| crystal | symmetry | system | method | remark | result |
|---|---|---|---|---|---|
| (11-20) Cd2STe surface | R3m | thickness t = 4.4 Å | PBE | - | average nearest-neighbor distance ⟨d_NN⟩ 2.569 Å; film thickness measured between the outermost atomic centers 3.095 Å; shortest nearest-neighbor distance 2.489 Å |
| rock-salt CsF | Fm-3m | (110) surface, 6.3 Å film | PBEsol | - | average nearest-neighbor distance ⟨d_NN⟩ 2.893 Å; film thickness measured between the outermost atomic centers 4.047 Å; shortest nearest-neighbor distance 2.868 Å |
| MoRu intermetallic | P-6m2 | (11-20) slab, thickness t = 5.5 Å | PBEsol | - | average nearest-neighbor distance ⟨d_NN⟩ 2.570 Å; film thickness measured between the outermost atomic centers 3.773 Å; shortest nearest-neighbor distance 2.560 Å |
| ZrTiSi4 (zirconium titanium silicide) | F222 | (110) slab, thickness t = 4.3 Å | PBE | - | average nearest-neighbor distance ⟨d_NN⟩ 2.479 Å; film thickness measured between the outermost atomic centers 3.061 Å; shortest nearest-neighbor distance 2.403 Å |
| HfTa2C3 (hafnium tantalum carbide) | Immm | (010) slab, thickness t = 4.5 Å | r2SCAN | - | average nearest-neighbor distance ⟨d_NN⟩ 2.165 Å; film thickness measured between the outermost atomic centers 2.326 Å; shortest nearest-neighbor distance 2.124 Å |
| (110) half-Heusler ScNiSb surface | - | thickness t = 6.4 Å | r2SCAN | - | average nearest-neighbor distance ⟨d_NN⟩ 2.547 Å; film thickness measured between the outermost atomic centers 4.588 Å; shortest nearest-neighbor distance 2.457 Å |
| TiO2 (titanium oxide) | - | film with its surfaces parallel to the (100) planes, t ≈ 14 Å, outermost O atoms replaced with S | PBE | - | average nearest-neighbor distance ⟨d_NN⟩ 1.958 Å; vertical distance between the top and bottom atoms 14.69 Å; first-neighbor distance from a substitutional site to the film's host atoms 2.313 Å |
| wurtzite InN | P63mc | (10-10) surface, 12.4 Å film | PBE | - | average nearest-neighbor distance ⟨d_NN⟩ 2.129 Å; film thickness measured between the outermost atomic centers 10.34 Å; shortest nearest-neighbor distance 2.057 Å |
| ZrAsBr | P3m1 | 2D form, N = 2 layers | PBE+D3(BJ) | - | average nearest-neighbor distance ⟨d_NN⟩ 2.690 Å; vertical distance between the top and bottom atoms 9.531 Å; average layer spacing d_avg 6.245 Å |
| RuCoAl2 intermetallic | P4/mmm | (110) slab, thickness t = 6.2 Å | PBEsol | - | average nearest-neighbor distance ⟨d_NN⟩ 2.474 Å; film thickness measured between the outermost atomic centers 4.155 Å; shortest nearest-neighbor distance 2.401 Å |
| (110) Pd surface | - | thickness t = 5.6 Å | PBE | - | average nearest-neighbor distance ⟨d_NN⟩ 2.729 Å; film thickness measured between the outermost atomic centers 4.033 Å; shortest nearest-neighbor distance 2.729 Å |
| NaLaZr2O6 | I-42m | - | r2SCAN | doubtful | average nearest-neighbor distance ⟨d_NN⟩ 2.182 Å; unit cell dimension c 8.346 Å |
| PdNiBi2 intermetallic | P-3m1 | (11-20) slab, thickness t = 4.2 Å | PBEsol | - | average nearest-neighbor distance ⟨d_NN⟩ 2.580 Å; film thickness measured between the outermost atomic centers 2.629 Å; shortest nearest-neighbor distance 2.541 Å |
| rock-salt HfC | Fm-3m | (001) surface, 7.0 Å film | PBE | - | average nearest-neighbor distance ⟨d_NN⟩ 2.276 Å; film thickness measured between the outermost atomic centers 4.627 Å; shortest nearest-neighbor distance 2.237 Å |
| (001) Ru2GeSi surface | P2_1 | thickness t = 14.5 Å | PBE | - | average nearest-neighbor distance ⟨d_NN⟩ 2.419 Å; film thickness measured between the outermost atomic centers 13.58 Å; shortest nearest-neighbor distance 2.344 Å |
| InBi intermetallic | P4/nmm | (100) slab, thickness t = 5.0 Å | PBE | - | average nearest-neighbor distance ⟨d_NN⟩ 3.223 Å; film thickness measured between the outermost atomic centers 2.739 Å; shortest nearest-neighbor distance 3.223 Å |
| (111) Mo surface | - | thickness t = 7.2 Å | PBEsol | - | average nearest-neighbor distance ⟨d_NN⟩ 2.570 Å; film thickness measured between the outermost atomic centers 5.883 Å; shortest nearest-neighbor distance 2.481 Å |
| cubic BAs | F-43m | (110) surface, 5.1 Å film | PBE | - | average nearest-neighbor distance ⟨d_NN⟩ 2.049 Å; film thickness measured between the outermost atomic centers 3.780 Å; shortest nearest-neighbor distance 2.037 Å |
| (11-20) Pb3C2Ge surface | P3m1 | thickness t = 6.0 Å | PBE | - | average nearest-neighbor distance ⟨d_NN⟩ 2.128 Å; film thickness measured between the outermost atomic centers 5.199 Å; shortest nearest-neighbor distance 1.274 Å |
| (111) L12 Sc3In surface | - | thickness t = 5.2 Å | PBEsol | - | average nearest-neighbor distance ⟨d_NN⟩ 3.084 Å; film thickness measured between the outermost atomic centers 2.618 Å; shortest nearest-neighbor distance 3.084 Å |
| trigonal Te | P3221 | (10-11) surface, 5.3 Å film | LDA | - | average nearest-neighbor distance ⟨d_NN⟩ 2.771 Å; film thickness measured between the outermost atomic centers 3.693 Å; shortest nearest-neighbor distance 2.704 Å |
| (001) rock-salt ZrN surface | - | thickness t = 6.8 Å | r2SCAN | - | average nearest-neighbor distance ⟨d_NN⟩ 2.229 Å; film thickness measured between the outermost atomic centers 4.739 Å; shortest nearest-neighbor distance 2.159 Å |
| MnGeCl6 | R3 | 2D form, N = 2 layers | rev-vdW-DF2 | - | average nearest-neighbor distance ⟨d_NN⟩ 2.353 Å; vertical distance between the top and bottom atoms 8.508 Å; average layer spacing d_avg 5.785 Å |
| NiCoPtAl3 intermetallic | P4mm | (110) slab, thickness t = 6.1 Å | PBE | - | average nearest-neighbor distance ⟨d_NN⟩ 2.495 Å; film thickness measured between the outermost atomic centers 4.322 Å; shortest nearest-neighbor distance 2.411 Å |
| HfTiO4 | P2/c | (001) surface, 7.7 Å film | PBE | - | average nearest-neighbor distance ⟨d_NN⟩ 1.949 Å; film thickness measured between the outermost atomic centers 6.098 Å; shortest nearest-neighbor distance 1.842 Å |
| (100) LaSbTe surface | P4/nmm | thickness t = 6.5 Å | PBEsol | - | average nearest-neighbor distance ⟨d_NN⟩ 3.113 Å; film thickness measured between the outermost atomic centers 4.403 Å; shortest nearest-neighbor distance 3.055 Å |
| CuZnAl4 intermetallic | I422 | (100) slab, thickness t = 9.1 Å | PBEsol | - | average nearest-neighbor distance ⟨d_NN⟩ 2.494 Å; film thickness measured between the outermost atomic centers 7.465 Å; shortest nearest-neighbor distance 2.432 Å |
| (010) HfTa2ZrNbC5 surface | Imm2 | thickness t = 4.5 Å | PBEsol | - | average nearest-neighbor distance ⟨d_NN⟩ 2.179 Å; film thickness measured between the outermost atomic centers 2.487 Å; shortest nearest-neighbor distance 2.096 Å |
| ScN (scandium nitride) | - | film with its surfaces parallel to the (001) planes, t ≈ 9 Å, outermost Sc atoms replaced with Al | PBE | - | average nearest-neighbor distance ⟨d_NN⟩ 2.067 Å; vertical distance between the top and bottom atoms 6.582 Å; first-neighbor distance from a substitutional site to the film's host atoms 1.990 Å |
| (001) rock-salt YbS surface | Fm-3m | thickness t = 11.3 Å | r2SCAN | doubtful | average nearest-neighbor distance ⟨d_NN⟩ 2.741 Å; shortest nearest-neighbor distance 2.702 Å |
| mohite (Cu2SnS3) | - | (010) slab, thickness t = 11.4 Å | PBEsol | - | average nearest-neighbor distance ⟨d_NN⟩ 2.282 Å; film thickness measured between the outermost atomic centers 9.879 Å; shortest nearest-neighbor distance 2.199 Å |
| NbSnS2Se2 | Cm | 2D form, 1L nanosheet | PBE+D3(BJ) | - | average nearest-neighbor distance ⟨d_NN⟩ 2.526 Å; vertical distance between the top and bottom atoms 3.082 Å; cell length a 3.582 Å; lattice parameter b 6.586 Å |